First-principles data

Within RPBE on r2SCAN geometries, vacancy-mediated migration of W in Ni2Al3 (space group P-3m1) (on the Al sublattice, in a pair with one Al vacancy) (remark: not checked against measurements; activation energies built on it missed their lab check) is found to have an activation energy for migration within the (001) plane of 0.98 eV, an upper bound on the 3D migration barrier of 1.34 eV and a highest saddle-point energy for solute jumps, relative to the most stable solute–vacancy pair of 0.98 eV.
Interstitial P (P_i) diffusion in sinoite (disilicon dinitride oxide) (path: the lowest for long-range travel along one line, charge +1) was studied in PBEsol (remark: not checked against measurements), where its migration energy barrier equals 0.83 eV, its pressure derivative of the migration barrier, dE_m/dP equals 0.7 Å³, its ∂Em/∂ε_biax in the (001) plane, tensile strain positive equals -5 meV/% and its slope of the hopping barrier versus tensile strain for uniaxial loading along [100] equals 24 meV/%.
Vacancy-mediated migration of K in niobium (space group Im-3m) (on the Nb sublattice, in a pair with one Nb vacancy) was studied in RPBE on r2SCAN geometries (remark: not checked against measurements), where its migration barrier in all three dimensions equals 1.34 eV, its highest saddle-point energy for solute jumps, relative to the most stable solute–vacancy pair equals 1.34 eV and its binding energy of the solute–vacancy pair (positive values mean binding) equals 1.47 eV.
Within PBEsol on r2SCAN geometries, vacancy-mediated migration of Ge in hafnium (space group P6_3/mmc) (on the Hf sublattice, in a pair with one Hf vacancy) (remark: not checked against measurements) is found to have an activation energy for migration within the (001) plane of 0.89 eV, an upper bound on the 3D migration barrier of 1.05 eV, a highest saddle-point energy for solute jumps, relative to the most stable solute–vacancy pair of 0.89 eV and a binding energy of the solute–vacancy pair (positive values mean binding) of 0.12 eV.
N-vacancy-assisted migration of N-site C in zinc blende boron nitride (path: the lowest for long-range travel, charge 0) was studied in r2SCAN (remark: not checked against measurements), where its migration energy barrier equals 7.31 eV, its pressure derivative of the migration barrier, dE_m/dP equals 4.3 Å³, its dE_m/dε for in-plane biaxial strain, (001) plane (ε > 0 in tension, min. over orientations) equals -346 meV/%, its dE_m/dε for in-plane biaxial strain, (001) plane (ε > 0 in tension, max. over orientations) equals 165 meV/%, its lower limit over orientations of the slope of hopping barrier versus tensile strain, uniaxial loading along [110] equals -235 meV/% and its maximum strain derivative of the migration barrier over orientations, uniaxial stress along [110] (tensile strain positive) equals 172 meV/%.
Within PBEsol on r2SCAN geometries, Sc migration by the vacancy mechanism in IrAl (space group Pm-3m) (on Al's site, paired with a vacancy of Al) (remark: not checked against measurements; activation energies built on it missed their lab check) is found to have a migration barrier in all three dimensions of 3.10 eV and a highest saddle-point energy for solute jumps, relative to the most stable solute–vacancy pair of 3.10 eV.
Within RPBE on r2SCAN geometries, Rh migration by the interstitial mechanism in TiN (space group Fm-3m) (remark: not checked against measurements) is found to have a migration barrier in all three dimensions of 0.51 eV and a dissolution energy of Rh at the rate-limiting saddle point (reference: bulk rhodium) of 9.33 eV.
Within PBEsol on r2SCAN geometries, vacancy-mediated migration of Si in ScAl (space group Pm-3m) (on the Al sublattice, in a pair with one Al vacancy) (remark: not checked against measurements; the whole cell distorts, so it may depend on the cell's size; an upper bound; activation energies built on it missed their lab check) is found to have a migration barrier in all three dimensions of 2.66 eV and a highest saddle-point energy for solute jumps, relative to the most stable solute–vacancy pair of 2.31 eV.